Computed values

Calculations on rupture of the B-O bond between BF₃ and OSiH₃ in the monoanionic borosilicate glass cluster by H2O in water (model with 3 extra explicit waters, reacting directly in pure water without forming an adduct) with DLPNO-CCSD(T)/CBS//B3LYP-D4 plus ωB97M-V/SMD solvation (remark: this method missed its lab check; the change with temperature is unreliable) yield a log10 of the Eyring rate per bond in s⁻¹ (80 °C, in pure water) of -11.7 and a log10 of the Eyring rate per bond in s⁻¹ (160 °C, in pure water) of -8.3.
Calculations on the wet-etch step in which aqueous OH⁻ breaks the Si-N bond of the SiCN cluster model SiF₃-N(CH₃)SiH₃ (3 added explicit waters, c(etchant) = 1 mol/L, along the associative path) with PBE0-D3(BJ)/SMD//B3LYP-D4 (remark: this method missed its lab check; the change with temperature is unreliable; ωB97M-V's Si-N barriers are far below those from measured etch rates) yield a log10 of the Eyring rate per bond in s⁻¹ (80 °C, 1 mol/L of etchant) of 5.2.
With LC-ωPBE-D3(BJ)/SMD//B3LYP-D4, we obtain for the wet-etch step in which aqueous HF₂⁻ breaks the Sc-O bond of the Sc₂O₃ cluster model Sc(OH)₂(H₂O)-OSc(OH)₂(H₂O) (microsolvated by 3 extra waters, 1 mol/L etchant, metal binds the entering ligand first) (remark: this method missed its lab check; the change with temperature is unreliable; the metal has fewer neighbors than in many solids, so may react far more easily than its film; the metal may hold too few waters; ωB97M-V's barriers on metals are below measured ones; forms with a further bridge, which can be much lower, were left out) a log10 of the Eyring rate per bond in s⁻¹ (80 °C, 1 mol/L of etchant) of 4.6.
Calculations on Si-Si bond cleavage in Si(OH)₃-Si(SiH₃)₃ (a cluster model of silicon) by HF in aqueous solution (3 added explicit waters, c(etchant) = 1 mol/L, along the associative path) with ωB97M-V/C-PCM//B3LYP-D4 (remark: this method missed its lab check; the change with temperature is unreliable) yield a log10 of the Eyring rate per bond in s⁻¹ (80 °C, 1 mol/L of etchant) of 2.0.
Calculations on the aqueous oxidation of the In-N bond of InCl2(H2O)-NH2 (a cluster model of InN) by H2O2 (3 further explicit waters, etchant at 1 mol/L, multistep oxidation) with ωB97M-V/C-PCM//B3LYP-D4 (remark: this method missed its lab check; probably too high, as this functional overestimates saddles with a long O-O bond; the metal has fewer neighbors than in many solids, so may react far more easily than its film; the metal may hold too few waters; ωB97M-V's barriers on metals are below measured ones) yield a log10 of the Eyring rate per bond in s⁻¹ (25 °C, 1 mol/L of etchant) of -12.6.
Calculations on Si-Si bond breaking in SiF₂-Si by HF/H₃O⁺ in water, edge site, ten-atom Si cage with H termination, (100)-face cluster model (with 3 extra water molecules treated explicitly, 1 mol L⁻¹ preassembled etchant, via an associative pathway) with LC-ωPBE-D3(BJ)/SMD//B3LYP-D4 (remark: this method missed its lab check; the change with temperature is unreliable; B3LYP-D4 and ωB97M-V disagree, so the saddle may be misplaced) yield a log10 of the Eyring rate per bond in s⁻¹ (80 °C, 1 mol/L of preassociated etchant) of -6.6.
Calculations on the aqueous cleavage of the Si-Ge bond of SiH(OH)2-GeH3 (a cluster model of SiGe) by NH2O⁻ (3 further explicit waters, etchant at 1 mol/L, associative path) with PBE0-D3(BJ)/SMD//B3LYP-D4 (remark: this method missed its lab check; the change with temperature is unreliable; ωB97M-V's barriers for Ge and SiGe are far above those from measured etch rates) yield a log10 of the Eyring rate per bond in s⁻¹ (80 °C, 1 mol/L of etchant) of 5.8.
With PBE0-D3(BJ)/SMD//B3LYP-D4, we obtain for the aqueous cleavage of the Si-Si bond of Si(OH)3-SiH2PH2 (a cluster model of phosphorus-doped silicon) by F⁻ (3 added explicit waters, c(etchant) = 1 mol/L, along the associative path) (remark: this method missed its lab check; the change with temperature is unreliable) a log10 of the Eyring rate per bond in s⁻¹ (80 °C, 1 mol/L of etchant) of 4.1.
Calculations on the aqueous cleavage of the Si-O bond of SiF3-OSiH3 (a cluster model of SiO2) by OH⁻ (6 further explicit waters, etchant at 1 mol/L, associative path) with LC-ωPBE-D3(BJ)/SMD//B3LYP-D4 (remark: this method missed its lab check; the change with temperature is unreliable) yield a log10 of the Eyring rate per bond in s⁻¹ (80 °C, 1 mol/L of etchant) of 5.6.
With LC-ωPBE-D3(BJ)/SMD//B3LYP-D4, we obtain for the wet-etch step in which HF in water breaks the Si-Ge bond of the SiGe cluster model SiF₃-Ge(SiH₃)₃ (3 added explicit waters, c(etchant) = 1 mol/L, along the associative path) (remark: this method missed its lab check; the change with temperature is unreliable; B3LYP-D4 and ωB97M-V disagree, so the saddle may be misplaced; ωB97M-V's barriers for Ge and SiGe are far above those from measured etch rates) a log10 of the Eyring rate per bond in s⁻¹ (80 °C, 1 mol/L of etchant) of -1.0.
Calculations on the wet-etch step in which aqueous HF₂⁻ breaks the Si-O bond of the SiO₂ cluster model Si(OSiH₃)(OH)₂-OSiH₃ (2 added explicit waters, c(etchant) = 1 mol/L, along the associative path) with ωB97M-V/C-PCM//B3LYP-D4 (remark: this method missed its lab check; the change with temperature is unreliable) yield a log10 of the Eyring rate per bond in s⁻¹ (80 °C, 1 mol/L of etchant) of 4.9.
Calculations on the aqueous cleavage of the Si-O bond of Si(OH)2F-OSi(OH)3 (a cluster model of SiO2) by H3PO4 (4 further explicit waters, etchant at 1 mol/L, associative path) with PBE0-D3(BJ)/SMD//B3LYP-D4 (remark: this method missed its lab check; the change with temperature is unreliable) yield a log10 of the Eyring rate per bond in s⁻¹ (80 °C, 1 mol/L of etchant) of 2.6 and a log10 of the Eyring rate per bond in s⁻¹ (160 °C, 1 mol/L of etchant) of 2.2.